Simulation summary

Ru growth on Ru(0001) by thermal ALD, half-cycle A: Ru(dmbd)(CO)₃, half-cycle B: HCOOH, doses: 10 Pa for 2 s then 100 Pa for 10 s, with 5 s purges, dmbd: 2,3-dimethylbutadiene; a mean-field microkinetic model on RPBE//rev-vdW-DF2 (worse than guessing on published processes) (remark: this model missed its lab check; the model has no sink for the precursor's carbon, so any that stays limits growth; no growth of Ru, with solid C favoured; that may be false, as this functional puts deposition too far uphill; not yet steady); net Ru GPC at 200 °C: 0.00 atoms/nm²; net Ru GPC at 300 °C: 0.0059 atoms/nm²